Calculated properties

## gaseous NCl2Br⁺, doublet, cation of: bromodichloroamine
ωB97X-D3(BJ) results
Hirshfeld charge q(N): 0.03 e
net charge on each Cl atom from Hirshfeld population analysis: 0.30 e
Hirshfeld charge q(Br): 0.37 e
spin population (Hirshfeld) of the nitrogen atom: 0.49
unpaired spin population on each chlorine from Hirshfeld analysis: 0.17
spin population (Hirshfeld) of the bromine atom: 0.16

## ligand redistribution RuF₅(g) + AlH₃(g) → RuHF₄(g) + AlH₂F(g)
PBE0-D3(BJ)//ωB97X-D3(BJ) results
remark: not checked against measurements
enthalpy of reaction at 298 K: -268.5 kJ/mol

## gas-phase ligand exchange Rh(C2H4)2Cp + AlCl3 → Rh(C2H4)2Cl + AlCpCl2
PW6B95-D3(BJ)//ωB97X-D3(BJ) results
remark: not checked against measurements
enthalpy of reaction at 298 K: 128.0 kJ/mol

## amorphous SiO₂ surface bearing 4.1 OH groups per nm², SiH3(NSi2H6) adsorbed, 1.45 nm² cell
transition-state theory on optB88-vdW//r²SCAN+rVV10 results
remark: not checked against measurements; one patch of a glass that a learned potential made; the slab has a lower form
Arrhenius activation energy for molecular desorption (250 °C): 0.83 eV
log10 k_des (k_des in s⁻¹) for desorption of the intact molecule at 150 °C: 7.4
log10 k_des (k_des in s⁻¹) for desorption of the intact molecule at 250 °C: 9.4
log10 k_des (k_des in s⁻¹) for desorption of the intact molecule at 350 °C: 10.6
log10 k_des (k_des in s⁻¹) for desorption of the intact molecule at 450 °C: 11.5

## amorphous phase of In-Ga-Zn-O with 1:4:1 cation stoichiometry, O atom (neighbours Ga at 1.90 Å (which has 4 O), Ga at 1.91 Å (3 O), Zn at 2.07 Å (3 O), Zn at 2.20 Å (4 O); 2.7 Å from the defect) at an O vacancy holding one H (charge 0; as H on metal; the missing O was bonded to 1 In, 1 Ga and 2 Zn; nearest metals Zn at 1.7 Å, Zn at 1.9 Å, Ga at 2.2 Å, In at 2.4 Å and Ga at 3.5 Å)
LAK on r²SCAN geometries results
remark: a learned potential made the glass; this form is never the stable one in HSE06
site-projected s spin magnetisation (PAW sphere): 0.009 electrons
p-projected spin density integrated over the atomic PAW sphere: 0.057 electrons

## gas-phase dissociation PHEt → PEt + H
CCSD(T)//ωB97X-D3(BJ) results
remark: not checked against measurements
dissociation energy at 0 K: 3.19 eV

## AlRu (space group Pm3̄m), in shear on (110) along [1-10], other stresses relaxed
r²SCAN results
strain normal to the shear plane at 21% shear strain: 2.2 %
strain normal to the shear plane at 23.5% shear strain: 2.8 %
strain normal to the shear plane at 24.5% shear strain: 3.0 %
strain normal to the shear plane at 25.4% shear strain: 3.2 %
strain normal to the shear plane at 26.2% shear strain: 3.3 %
strain normal to the shear plane at 28% shear strain: 3.5 %

## ZnGaInO₄ (space group P2/m), O vacancy, with its cations ordered, in its lowest form at each charge
DD-r²SCAN results
remark: not checked against measurements
relaxation volume at charge +2, Fermi level at the top of the valence band: 7.3 Å^3
relaxation volume at charge +2, Fermi level at the bottom of the conduction band: 14.7 Å^3
rate of change of the formation energy with equibiaxial tensile strain in (001), charge +2, Fermi level at the top of the valence band: 97 meV/%
dE^f/dε under [100] uniaxial tension, charge state +2, EF = EV: -8 meV/%

## Si₀.₅Ge₀.₅(100)-(2×1), with one Cl on each dimer atom, etch step (*Si)2(*SiCl)GeCl + HCl(g) → (*Si)2GeCl2 + *SiHCl (HCl breaking the Ge-Si dimer bond), at a site where one Ge atom starts bonded to Cl at 2.16, Si at 2.40, Si at 2.41, Si at 2.46 Å, 1.22 nm² cell
transition-state theory on RPBE//r²SCAN+rVV10 results
remark: r2SCAN+rVV10 missed its lab check on barriers; one random arrangement of the alloy
log10 of the rate in s⁻¹ at which a free site reacts over the barrier with the gas at 1 Torr, 25 °C: -35.1
log10 of the rate in s⁻¹ at which a free site reacts over the barrier with the gas at 1 Torr, 250 °C: -18.9
log10 of the rate in s⁻¹ at which a free site reacts over the barrier with the gas at 1 Torr, 600 °C: -10.1

## AB-type thermal ALD of Rh on Rh(111) (A = Rh(CO)2(EtCp), B = (CH₃)₃CNH₂), doses: 10 Pa for 2 s then 100 Pa for 10 s, with 5 s purges
a mean-field microkinetic model on r²SCAN+rVV10//rev-vdW-DF2 (worse than guessing on published processes) results
remark: this model missed its lab check; the model has no sink for the precursor's carbon, so any that stays limits growth; the slab's lower magnetic state isn't used; no growth of Rh, with solid C favoured; that may be false, as this functional puts deposition too far uphill
net growth per cycle of rhodium at a deposition temperature of 200 °C: 0.00 atoms/nm²
net growth per cycle of rhodium at a deposition temperature of 300 °C: 0.0075 atoms/nm²
net growth per cycle of rhodium at a deposition temperature of 400 °C: 0.00 atoms/nm²

## the gas-phase dissociative electron attachment e⁻ + In(C5Me5)Me2 → In(C5Me5)Me + CH3⁻
r²SCAN-D4//ωB97X-D3(BJ) results
remark: not checked against measurements
0 K thermochemical threshold energy: 2.27 eV

## an extra Al atom in amorphous SiOₓ with x = 1.5, charge +2, Fermi level at mid-gap, mean over cells' lowest sites
r²SCAN+rVV10 on r²SCAN geometries results
remark: not checked against measurements; the glass is a bond-switching model; charge or spin leaves the guest in some cells
solution energy relative to bulk Al: 3.57 eV
solution energy relative to a free Al atom: -0.17 eV

## gas-phase dissociative ionization e⁻ + OMCTS → C7H21O4Si4⁺ (SMILES C[Si]1O[Si](C)(C)O[Si](C)(C)O[Si](C)(C)O1) + CH3 + 2 e⁻, parent molecule: octamethylcyclotetrasiloxane
B2GP-PLYP-D3(BJ)//ωB97X-D3(BJ) results
remark: not checked against measurements
0 K thermochemical threshold energy: 9.51 eV

## NiCl2(10-14), reaction Ni* + 2 Cl* + 2 Hdmae(g) → Ni vacancy + Ni(dmae)2(g) + 2 HCl(g) (dmae = 2-dimethylaminoethoxide) at a top Ni atom (originally bonded to 5 Cl), 1.44 nm² cell
RPBE//r²SCAN+rVV10 results
remark: r2SCAN+rVV10 missed its lab check on which materials etch; another spin state is close in energy
energy change of the overall reaction per etched atom: 1.76 eV

## bixbyite In₂O₃, Mn substitutional on In, on the 24d site with 6 O neighbours at a mean 2.19 Å
r²SCAN with HSE06 band edges results
remark: a further charge may be stable; the carriers may be the host's own; a charge may not be stable; this method missed its lab check
maximum stable charge state, q_max: 2 e

## the aqueous equilibrium [Ga(H2O)6]³⁺ + C2H4O7P2⁴⁻ ⇌ [Ga(C2H5O7P2)(OH)(H2O)2]⁻ + 3 H2O, ligand, in any protonation state: 1-hydroxyethane-1,1-diphosphonate
LC-ωPBE-D3(BJ)/SMD//B3LYP-D4 with no outer waters results
remark: the same calculation in ωB97M-V/SMD missed its lab check; the method's mean absolute error on like measurements is 8.8 log units
log K for binding at 25 °C: 53.7